Q: What does rev-vdW-DF2 give for HfNb2VC4 [I4/mmm] (remark: doubtful: it includes the strain energy of another functional's geometry)?
A: The formation energy is -0.7 eV atom⁻¹.

Q: What does HSE06 give for Pt$_6$Cu$_8$SnPb [P$\bar{1}$] (remark: doubtful: it includes the strain energy of another functional's geometry)?
A: The formation energy is -0.2 eV atom⁻¹.

Q: What does HSE06 give for TaNi$_5$ [C2/m] (remark: doubtful: it includes the strain energy of another functional's geometry)?
A: The formation energy is -0.1 eV atom⁻¹.

Q: What does r2SCAN give for MgHgZn6S4Te4 [Pm] (remark: doubtful: it includes the strain energy of another functional's geometry)?
A: The formation energy is -0.7 eV atom⁻¹.

Task: estimate the revTPSS result for GePTe$_3$ [P2$_1$/m] (remark: doubtful: it includes the strain energy of another functional's geometry).
Answer: formation energy 0.0 eV atom⁻¹

Task: estimate the r²SCAN+rVV10 result for PtTa2Te6 [C2/m].
Answer: formation energy -0.4 eV atom⁻¹

Task: estimate the LDA result for ordered ScSbSe$_{1.5}$Te$_{1.5}$ [Cm] (remark: doubtful: it includes the strain energy of another functional's geometry).
Answer: formation energy -0.8 eV atom⁻¹

Q: What does PBEsol give for BiSb$_3$V$_4$O$_{16}$ [P2]?
A: The formation energy is -1.9 eV atom⁻¹.

Q: What does PBEsol give for ordered Sr$_{0.75}$Ca$_{0.25}$Ag$_2$Al$_2$ [I4mm]?
A: The formation energy is -0.3 eV atom⁻¹.

Q: What does BEEF-vdW give for ZrPdSn [P6$_3$/mmc] (remark: doubtful: it includes the strain energy of another functional's geometry)?
A: The formation energy is -0.6 eV atom⁻¹.

Q: What does HSE06 give for Ag$_4$Cu$_5$ [P$\bar{1}$] (remark: doubtful: it includes the strain energy of another functional's geometry)?
A: The formation energy is 0.1 eV atom⁻¹.

Task: estimate the MACE-MPA-0 (machine-learned potential) result for ZnTa$_2$N$_4$ [Fd$\bar{3}$m].
Answer: formation energy -0.8 eV atom⁻¹

Q: What does PET-OMat-S+D3(BJ) (machine-learned potential) give for ordered Sn$_{0.5}$Si$_{0.5}$STe [P2$_1$]?
A: The formation energy is -0.3 eV atom⁻¹.

Q: What does LDA give for Hf2SnS6 [P-31m] (remark: doubtful: it includes the strain energy of another functional's geometry)?
A: The formation energy is -1.2 eV atom⁻¹.

Q: What does SOGGA give for Ba$_4$Mo$_2$S$_7$O [C2/m] (remark: doubtful: it includes the strain energy of another functional's geometry)?
A: The formation energy is -1.6 eV atom⁻¹.

Task: estimate the PBEsol result for Al3B4N6As [R3m].
Answer: formation energy -0.8 eV atom⁻¹

Task: estimate the r²SCAN+D3(BJ) result for an atomically thin sheet of WReSe$_4$ [Pmmn] (1L).
Answer: formation energy -0.3 eV atom⁻¹

Task: estimate the r2SCAN result for D1a WNi$_4$.
Answer: formation energy -0.1 eV atom⁻¹

Task: estimate the MACE-MPA-0 (machine-learned potential) result for Si$_2$GeO$_6$ [Ima2].
Answer: formation energy -2.6 eV atom⁻¹

Task: estimate the MACE-MPA-0 (machine-learned potential) result for LaY$_5$Ni$_4$Au$_4$ [P1].
Answer: formation energy -0.7 eV atom⁻¹

Q: What does rev-vdW-DF2 give for ScSb$_3$Se$_4$Te$_2$ [Pm]?
A: The formation energy is -0.6 eV atom⁻¹.

Task: estimate the SevenNet-l3i5 (machine-learned potential) result for Lu$_8$O$_8$H$_7$F [R3m].
Answer: formation energy -2.5 eV atom⁻¹

Task: estimate the r²SCAN+SOC result for Au4Al [P213] (remark: doubtful: it includes the strain energy of another functional's geometry).
Answer: formation energy -0.2 eV atom⁻¹

Q: What does PBEsol give for SrAu$_2$SiSe$_4$ [I222]?
A: The formation energy is -0.7 eV atom⁻¹.

Task: estimate the HSE06 result for NbNi$_4$Ag [F$\bar{4}$3m] (remark: doubtful: it includes the strain energy of another functional's geometry).
Answer: formation energy 0.0 eV atom⁻¹

Task: estimate the rev-vdW-DF2 result for W$_6$Si$_3$C$_2$N [P2] (remark: doubtful: it includes the strain energy of another functional's geometry).
Answer: formation energy 0.0 eV atom⁻¹

Q: What does rVV10 give for ZrSnTe$_4$ [P2/m]?
A: The formation energy is -0.4 eV atom⁻¹.

Q: What does PET-MAD-S 1.6 (machine-learned potential) give for CaAu$_4$Cd$_2$ [I4/mmm]?
A: The formation energy is -0.5 eV atom⁻¹.

Task: estimate the LDA result for Cu2ZrTe3 [C2/m] (remark: doubtful: it includes the strain energy of another functional's geometry).
Answer: formation energy -0.5 eV atom⁻¹

Q: What does SevenNet-l3i5 (machine-learned potential) give for Ir4PdNiSi4 [#12]?
A: The formation energy is -0.6 eV atom⁻¹.

Q: What does PBEsol give for CdSiO3 [R-3]?
A: The formation energy is -2.1 eV atom⁻¹.
As measured, CdSiO3 (monoclinic, P21/c) has a formation enthalpy of -1189 kJ/mol (298 K).

Q: What does PBEsol give for MgAgF$_4$ [P2$_1$/c]?
A: The formation energy is -2.3 eV atom⁻¹.